First-principles data

| compound | symmetry | functional | remark | highest-frequency Γ mode without LO–TO splitting [cm-1] |
|---|---|---|---|---|
| NbSn2O6 | P-3m1 | DFT (PBE) | without LO-TO splitting | 572 |